Q: What does DFT (r2SCAN) give for an In atom (bonded to 6 O; 2.80 Å from the defect) at interstitial H (charge -1; as a hydroxyl; nearest metals In at 2.6 Å, In at 2.7 Å, In at 2.7 Å, In at 2.8 Å and In at 2.9 Å) in amorphous In-Ga-Zn oxide (In:Ga:Zn = 2:3:1) (remark: such values missed their lab check, which had only other elements; a learned potential made the glass; it may ionize in a larger cell; metals trap two of the electrons, and in HSE06 such forms are almost never as stable as charge +1; includes a lasting rearrangement of the glass)?
A: The quadrupole coupling constant C_Q of ¹¹⁵In is 137 MHz and the asymmetry parameter of the nuclear quadrupole interaction is 0.78.

Task: estimate the DFT (r2SCAN) result for an In atom (bonded to 6 O at 2.07 to 2.63 Å) in amorphous In-Zn-O with In:Zn = 5:1 (non-defective cell, melt-quench realization 5) (remark: such values missed their lab check, which had only other elements; a learned potential made the glass).
Answer: quadrupole coupling constant C_Q of ¹¹⁵In -201 MHz and asymmetry parameter of the nuclear quadrupole interaction 0.81

Q: What does DFT (r2SCAN) give for an In atom (neighbours O at 2.06, 2.09, 2.13, 2.16 and 2.23 Å; nearest metal In at 3.20 Å; 2.72 Å from the defect) at interstitial H (charge +1; as a hydroxyl; nearest metals In at 2.7 Å, In at 2.7 Å, In at 2.7 Å, In at 3.2 Å and In at 3.2 Å) in amorphous In-Ga-Zn oxide (In:Ga:Zn = 10:1:1) (remark: such values missed their lab check, which had only other elements; a learned potential made the glass; the structure isn't a minimum in HSE06; the sign means little, as η is near 1)?
A: The quadrupole coupling constant C_Q of ¹¹⁵In is -190 MHz and the asymmetry parameter of the nuclear quadrupole interaction is 0.98.

Q: What does DFT (r2SCAN) give for an In atom (bonded to 4 O at 2.00 to 2.14 Å) in amorphous In-Zn-O with In:Zn = 2:1 (non-defective cell, melt-quench realization 7) (remark: such values missed their lab check, which had only other elements; a learned potential made the glass)?
A: The quadrupole coupling constant C_Q of ¹¹⁵In is -352 MHz and the asymmetry parameter of the nuclear quadrupole interaction is 0.50.

Task: estimate the HSE06 on r2SCAN geometries result for an In atom (bonded to 6 O; 3.99 Å from the defect) at an O vacancy holding two H (charge +2; as one H on metal and a hydroxyl; the missing O was bonded to 2 In, 1 Ga and 1 Zn; nearest metals Zn at 2.0 Å, In at 2.2 Å, In at 2.3 Å, Ga at 2.5 Å and In at 3.4 Å) in amorphous In-Ga-Zn-O (In:Ga:Zn = 1:2:1) (remark: such values missed their lab check, which had only other elements; a learned potential made the glass).
Answer: quadrupole coupling constant C_Q of ¹¹⁵In -277 MHz

Task: estimate the LAK on r2SCAN geometries result for an In atom (bonded to 6 O; 3.55 Å from the defect) at an O vacancy with one H 2.0 Å away (charge -1; as H on metal; the missing O was bonded to 1 In, 1 Ga and 1 Zn; the metals nearest to the vacant site are Zn at 1.6 Å, Ga at 1.7 Å, In at 2.3 Å, Zn at 3.4 Å and In at 3.4 Å) in amorphous In-Ga-Zn-O (In:Ga:Zn = 5:1:6) (remark: such values missed their lab check, which had only other elements; a learned potential made the glass; it may ionize in a larger cell; metals trap two of the electrons, and in HSE06 such forms are almost never as stable as charge +1).
Answer: quadrupole coupling constant C_Q of ¹¹⁵In -299 MHz

Task: estimate the DFT (r2SCAN) result for an In atom (with a share of the trapped electrons; neighbours O at 2.10, 2.10 and 2.17 Å; nearest metal Ga at 2.50 Å; 4.76 Å from the defect) at interstitial H (charge -1; as a hydroxyl; nearest metals Ga at 2.3 Å, Ga at 2.4 Å, Ga at 2.6 Å, Ga at 3.0 Å and In at 3.3 Å) in amorphous In-Ga-O with In:Ga = 1:2 (remark: such values missed their lab check, which had only other elements; a learned potential made the glass; metals trap two of the electrons, and in HSE06 such forms are almost never as stable as charge +1).
Answer: quadrupole coupling constant C_Q of ¹¹⁵In -416 MHz and asymmetry parameter of the nuclear quadrupole interaction 0.62

Q: What does HSE06 on r2SCAN geometries give for an In atom (bonded to 5 O at 2.12 to 2.18 Å) (the lower in coupling of 2 such) in In2O3 (amorphous) (non-defective cell, melt-quench realization 7) (remark: such values missed their lab check, which had only other elements; a learned potential made the glass)?
A: The quadrupole coupling constant C_Q of ¹¹⁵In is 259 MHz.